{"compound": "orthorhombic iridium monoboride", "space_group": "#63", "method": "DFT (r2SCAN)", "ΔE_f [eV atom⁻¹]": -0.26}
{"compound": "La6Zr3N10", "space_group": "C2/m", "method": "DFT (r2SCAN)", "ΔE_f [eV atom⁻¹]": -1.59}
{"compound": "monoclinic Cs20As4PoS15F8", "space_group": "#8", "method": "HSEsol", "ΔE_f [eV atom⁻¹]": -1.52}
{"compound": "trigonal Ti6NiSb6", "space_group": "#157", "system": "spin polarisation off", "method": "DFT (r2SCAN)", "ΔE_f [eV atom⁻¹]": -0.55}